HSE06 gives Ge on Al's site next to Mg on Al's site in alpha-Al2O3 [R-3c] (charge +1, spin 1/2, about C1 symmetry, nucleus: O with 4 Al at 1.87 to 2.03 Å, 2.56 Å from the atom with the most spin) (remark: HSE06, which gave the structure, may spread the hole too far; the sign means little, as η is near 1) an oxygen-17 quadrupole coupling constant (QCC) of -0.96 MHz and an EFG asymmetry parameter η of 0.97.